DFT results

According to r2SCAN meta-GGA, a (110) slab of orthorhombic Cl4LiMgNa (space group Imma, #74) has a surface energy γ of 0.21 J m-2.

As measured, LaSe (Fm-3m) has a bulk modulus of 74 GPa. At the GGA-PBEsol level, rock-salt LaSe (space group Fm-3m) shows a compression modulus of 78 GPa.